Computed values

Calculations on the reaction WF6 → WF5* + F* at a full inhibitor layer of bis(dimethylamino)dimethylsilane (bound by SiMe2(NMe2)2 + H* → SiC4H12N* + C2H7N; 2.1 per nm²), less one molecule per cell, on a-SiO2 slab with 4.1 surface OH per nm² (in-plane cell area 1.45 nm², pressure of the gas 10 Pa) with transition-state theory on r²SCAN+rVV10 (remark: not checked against measurements; one patch of a glass that a learned potential made; the reference layer relaxed to a lower form; the slab has a lower form; with estimated vibrations) yield a log₁₀ of the Arrhenius prefactor for the surface reaction starting from the adsorbed state, in s⁻¹, at 400 °C of 10.6 and a log10 of the forward rate constant from the adsorbed state (s⁻¹) at 400 °C of -1.4.